Simulation summary

- C3Si2 (Imm2): TASK density of states within about 0.2 eV of the Fermi level 0.126 states/eV per atom
- Rh2CuGe (Fm-3m): WC density of states within about 0.2 eV of the Fermi level 0.395 states/eV per atom, mean Fermi velocity 5.143 10⁵ m/s
- H2Hg2O3 (P-3m1): PBEsol+D3(BJ) density of states within about 0.2 eV of the Fermi level 0.261 states/eV per atom
- Ta4WMoAg2 (Amm2): LAK density of states within about 0.2 eV of the Fermi level 0.726 states/eV per atom
- TiCoAgCu (P4mm), at 4 GPa: r²SCAN density of states within about 0.2 eV of the Fermi level 0.851 states/eV per atom, mean Fermi velocity 2.403 10⁵ m/s, Drude plasma energy (mean over directions) 3.782 eV, Drude plasma energy (in the basal plane) 3.978 eV, Drude plasma energy (along c) 3.355 eV, resistivity times mean free path, ρλ (mean over directions) 10.85 10⁻¹⁶ Ω m²
- Co2InGe2 (P-3m1): TM density of states within about 0.2 eV of the Fermi level 0.352 states/eV per atom
- Au2AgAl (P4/mmm), lattice parameters set to Au2AgZn values: GGA-PBEsol density of states within about 0.2 eV of the Fermi level 0.247 states/eV per atom, mean Fermi velocity 10.52 10⁵ m/s, Drude plasma energy (mean over directions) 7.860 eV, Drude plasma energy (in the basal plane) 7.904 eV, Drude plasma energy (along c) 7.770 eV, resistivity times mean free path, ρλ (mean over directions) 10.04 10⁻¹⁶ Ω m²
- PtNi2Si4 (R-3m), at 9 GPa: mBEEF density of states within about 0.2 eV of the Fermi level 0.245 states/eV per atom